Computed values

With HSE06, we obtain for F on O's site in B-Nb2O5 (space group C2/c) (on the 8f site with 2 Nb neighbours at a mean 1.94 Å) a F–Nb nearest-neighbour bond length for charge +1 of 1.98 Å, a fluorine displacement from the lattice site in the +1 charge state of 0.07 Å, a F–Nb nearest-neighbour bond length for charge 0 of 2.05 Å and a fluorine displacement from the lattice site in the 0 charge state of 0.12 Å.